Computed values

compound  case  functional  remark  result
decomposition of surface-bound CNC(CH3)(O)NC to surface-bound CNC(CH3)NC and oxygen adatom on Rh(111)  -  harmonic transition-state theory on rev-vdW-DF2  this method missed its lab check on barriers  log10 of the forward rate constant in s⁻¹ (200 °C) 11.3; log10 of the forward rate constant in s⁻¹ (300 °C) 11.6; log10 of the forward rate constant in s⁻¹ (400 °C) 11.8; log10 of the backward rate constant in s⁻¹ (300 °C, per site at unit coverages) -1.3
reaction Mo(N(CH3)2)4* → Mo(CH3NCH2)(N(CH3)2)3* + H* on Mo(111)  -  harmonic transition-state theory on optB88-vdW//rev-vdW-DF2  the same calculation in rev-vdW-DF2 missed its lab check on barriers  log10 of the forward rate constant in s⁻¹ (200 °C) 11.2; log10 of the forward rate constant in s⁻¹ (300 °C) 11.4; log10 of the forward rate constant in s⁻¹ (400 °C) 11.6; log10 of the backward rate constant in s⁻¹ (300 °C, per site at unit coverages) 2.6; log10 of the reaction probability per collision from the gas (300 °C) 0.0
reaction Mo(NH2)Cp2* → Mo(NH2)(Cp)* + (Cp)* on Mo/N-terminated β-Mo2N(001)  -  harmonic transition-state theory on optB88-vdW//rev-vdW-DF2  the same calculation in rev-vdW-DF2 missed its lab check on barriers  log10 of the forward rate constant in s⁻¹ (200 °C) 5.7; log10 of the forward rate constant in s⁻¹ (300 °C) 6.9; log10 of the forward rate constant in s⁻¹ (400 °C) 7.8; log10 of the backward rate constant in s⁻¹ (300 °C, per site at unit coverages) 0.5
PF* + * → F* + P* on Si-terminated CoSi2(111), with * a surface site  -  harmonic transition-state theory on RPBE//rev-vdW-DF2  -  log10 of the forward rate constant in s⁻¹ (200 °C) 8.4; log10 of the forward rate constant in s⁻¹ (300 °C) 9.1; log10 of the forward rate constant in s⁻¹ (400 °C) 9.7; log10 of the backward rate constant in s⁻¹ (300 °C, per site at unit coverages) 3.6
reaction Ru(C2H5)Cp(CO)2* + H* → RuCp(CO)2* + C2H6* on Ru(0001)  -  harmonic transition-state theory on r²SCAN+rVV10//rev-vdW-DF2  the same calculation in rev-vdW-DF2 missed its lab check on barriers  log10 of the forward rate constant in s⁻¹ (200 °C, per site at unit coverages) 0.1; log10 of the forward rate constant in s⁻¹ (300 °C, per site at unit coverages) 2.5; log10 of the forward rate constant in s⁻¹ (400 °C, per site at unit coverages) 4.1; log10 of the backward rate constant in s⁻¹ (300 °C, per site at unit coverages) -6.7
Al(C2H5)3_ad → Al(C2H5)2_ad + C2H5_ad on CuAl2(001) (θ phase, Al-terminated, 6.2 preadsorbed C2H5/nm²)  A = 1.46 nm²  harmonic transition-state theory on RPBE//rev-vdW-DF2  the surface itself rearranges; the layer rearranges into a higher form than its reference, and a lower one may exist; may be too fast, as any rise to the separated fragments isn't counted; the reactant is unbound in this method, so this means little  log10 of the forward rate constant in s⁻¹ (200 °C) -39.4; log10 of the forward rate constant in s⁻¹ (300 °C) -31.0; log10 of the forward rate constant in s⁻¹ (400 °C) -25.1
reaction Si2* → 2 Si* on Si-terminated NbSi2(10-12)  -  harmonic transition-state theory on RPBE//rev-vdW-DF2  the saddle has no imaginary mode on a rigid slab  log10 of the forward rate constant in s⁻¹ (200 °C) 7.4; log10 of the forward rate constant in s⁻¹ (300 °C) 8.3; log10 of the forward rate constant in s⁻¹ (400 °C) 9.0; log10 of the backward rate constant in s⁻¹ (300 °C, per site at unit coverages) 10.6
ligand-dissociation step Ni(CH3NC(CH3)NCH2)* ⟶ Ni* + CH3NC(CH3)NCH2* at the Ni(111) surface  -  harmonic transition-state theory on r²SCAN+rVV10//rev-vdW-DF2  the same calculation in rev-vdW-DF2 missed its lab check on barriers  log10 of the forward rate constant in s⁻¹ (200 °C) 8.7; log10 of the forward rate constant in s⁻¹ (300 °C) 9.3; log10 of the forward rate constant in s⁻¹ (400 °C) 9.8; log10 of the backward rate constant in s⁻¹ (300 °C, per site at unit coverages) 11.0
the reaction Ta(NH)Cl2* → TaNCl2* + H* on N-terminated ε-TaN(10-11)  -  harmonic transition-state theory on optB88-vdW//rev-vdW-DF2  the same calculation in rev-vdW-DF2 missed its lab check on barriers; the barrier may be far too high, as the path may not begin at the reactant's lowest pose  log10 of the forward rate constant in s⁻¹ (200 °C) 2.6; log10 of the forward rate constant in s⁻¹ (300 °C) 4.4; log10 of the forward rate constant in s⁻¹ (400 °C) 5.7; log10 of the backward rate constant in s⁻¹ (300 °C, per site at unit coverages) -2.6
Al(CH3CH(CH2)CH3)2Cl* → Al(CH3CH(CH2)CH3)Cl* + CH3CH(CH2)CH3* on the Al-terminated Al3Ta(110) surface  -  harmonic transition-state theory on optB88-vdW//rev-vdW-DF2  the same calculation in rev-vdW-DF2 missed its lab check on barriers; a pose with a barely broken bond is lower  log10 of the forward rate constant in s⁻¹ (200 °C) 10.9; log10 of the forward rate constant in s⁻¹ (300 °C) 11.2; log10 of the forward rate constant in s⁻¹ (400 °C) 11.4
decomposition of surface-bound Ru(CO)5 to surface-bound Ru(CO)4 and CO on aluminum-terminated RuAl(100)  -  harmonic transition-state theory on optB88-vdW//rev-vdW-DF2  the same calculation in rev-vdW-DF2 missed its lab check on barriers  log10 of the forward rate constant in s⁻¹ (200 °C) 13.0; log10 of the forward rate constant in s⁻¹ (300 °C) 13.1; log10 of the forward rate constant in s⁻¹ (400 °C) 13.1; log10 of the backward rate constant in s⁻¹ (300 °C, per site at unit coverages) 6.4; log10 of the reaction probability per collision from the gas (300 °C) 0.0
Al(CH3)2* → Al(CH3)* + CH3* on Cu(111)  -  harmonic transition-state theory on optB88-vdW//rev-vdW-DF2  the same calculation in rev-vdW-DF2 missed its lab check on barriers  log10 of the forward rate constant in s⁻¹ (200 °C) 5.2; log10 of the forward rate constant in s⁻¹ (300 °C) 6.3; log10 of the forward rate constant in s⁻¹ (400 °C) 7.1; log10 of the backward rate constant in s⁻¹ (300 °C, per site at unit coverages) 10.5